PBEsol run on PtAuSn8 (space group C222), (100) surface, 12.9 Å film (remark: doubtful: the cells may differ in a second way, such as a distortion that only some of them made, so their differences needn't come from the stated change) finished: density of states N(E) averaged over approximately EF ± 0.2 eV = 0.457 states/eV per atom